crystal  space group  method  phonon-limited resistivity at 300 K [μΩ cm]  experiment
lanthanum nickel phosphide (LaNiP)  P63/mmc  r2SCAN  68.0  -
CaPd5 intermetallic  P6/mmm  r2SCAN  20.0  -
Mg2Ga5 intermetallic  I4/mmm  r2SCAN  17.0  -
NiGe2 (nickel digermanide)  Fm-3m  r2SCAN  12.0  -
gamma′-Fe3PdN  -  PBEsol  31.0  -
niobium germanide (Nb8Ge)  Fmmm  r2SCAN  77.0  -
Ir3Cu  R-3m  PBEsol + spin-orbit coupling  8.7  -
rock-salt HfC  Fm-3m  PBEsol + spin-orbit coupling  15.0  resistivity = 45 μΩ cm (rock salt)
InSb2Te4  R-3m  PBEsol + spin-orbit coupling  72.0  -
NaBa2O  Cmme  r2SCAN  26.0  -
Cr3Si-type Mo3Sn  -  PBEsol + spin-orbit coupling  18.0  -
CaCu4In intermetallic  F-43m  r2SCAN  14.0  -
BaCaMg17 intermetallic  R3m  r2SCAN  26.0  -
Zr5Ir3  P63/mcm  r2SCAN  120.0  -
calcium nickel germanide (CaNi2Ge2)  I4/mmm  r2SCAN  18.0  -
BaPdSn3 intermetallic  I4mm  PBEsol + spin-orbit coupling  20.0  -
MnP-type platinum monogermanide  Pnma  r2SCAN  22.0  -
HfMoAs  P-62m  r2SCAN  64.0  -
LaPt2Zn2  I4/mmm  r2SCAN  20.0  -
indium telluride (In3Te4)  R-3m  PBEsol + spin-orbit coupling  54.0  -
TaCo3Ga2 intermetallic  P-3m1  PBEsol  58.0  -
SrPtSi  P213  r2SCAN  23.0  -
C15 NbCr2  Fd-3m  r2SCAN  57.0  -
Nb2CAs MAX phase  P63/mmc  r2SCAN  18.0  resistivity = 130 μΩ cm (211 MAX phase, 300 K)